With r2SCAN meta-GGA, we obtain for BaGa3SbO5 [P41] a magnetic moment of 0.00 μB/atom.
Calculations on ZnGa2S4 [Fd-3m] with r2SCAN meta-GGA yield a magnetic moment of 0.00 μB/atom.
With r2SCAN meta-GGA, we obtain for Ba2AlOsO6 [Fm-3m] a magnetic moment of 0.00 μB/atom.
Calculations on V2CuSn [P-1] with r2SCAN meta-GGA yield a magnetic moment of 0.00 μB/atom.
With r2SCAN meta-GGA, we obtain for LiAg2VO4 [P21/c] a magnetic moment of 0.00 μB/atom.
With r2SCAN meta-GGA, we obtain for ScCuGe [F-43m] a magnetic moment of 0.00 μB/atom.
Calculations on Ni3CuCd4Zn4 [Amm2] with r²SCAN+rVV10 yield a magnetic moment of 0.00 μB/atom.
Calculations on TiTa2FeCoGeC3 [P4mm] with DFT (PBEsol) yield a magnetic moment of 0.00 μB/atom.
Calculations on orthorhombic MoO3 with r²SCAN+rVV10 yield a magnetic moment of 0.00 μB/atom.
With r²SCAN+U, we obtain for Li10MnO6 [Pc] a magnetic moment of 0.00 μB/atom.
Calculations on InGaV2O6 [Pnma] with r²SCAN+U yield a magnetic moment of 0.00 μB/atom.
Calculations on Sr3ZnCoO6 [R-3c] with r²SCAN+U (remark: the magnetic order is undecided) yield a magnetic moment of 0.00 μB/atom.
Calculations on BaCo2NbN3 [I4/mmm] with r2SCAN meta-GGA (remark: the magnetic order is undecided) yield a magnetic moment of 0.49 μB/atom.
Calculations on Ti5Ge3 [P63/mcm] with r2SCAN meta-GGA yield a magnetic moment of 0.00 μB/atom.
With r2SCAN meta-GGA, we obtain for Hf5Ti2B2 [Pmmn] (remark: the magnetic order is undecided) a magnetic moment of 0.00 μB/atom.
With r²SCAN+rVV10, we obtain for SiTeS4 [C2/m] a magnetic moment of 0.00 μB/atom.
With r2SCAN meta-GGA, we obtain for Ta3O2 [P4/mmm] a magnetic moment of 0.00 μB/atom.
With optB86b-vdW, we obtain for CuTeCl [Ibca] a magnetic moment of 0.00 μB/atom.
With r²SCAN+rVV10, we obtain for YBiIrSe5 [P21/m] a magnetic moment of 0.00 μB/atom.
Calculations on MnFe5B3 [Cmcm] with r2SCAN meta-GGA yield a magnetic moment of 1.60 μB/atom.
Calculations on Ga7B3 [C2/m] with r2SCAN meta-GGA yield a magnetic moment of 0.00 μB/atom.
With r²SCAN+rVV10, we obtain for Be4AlC2N [P63mc] a magnetic moment of 0.00 μB/atom.
Calculations on In5AlO4 [P-3m1] with r2SCAN meta-GGA yield a magnetic moment of 0.00 μB/atom.
With r2SCAN meta-GGA, we obtain for Na2BeO2 [C2/m] a magnetic moment of 0.00 μB/atom.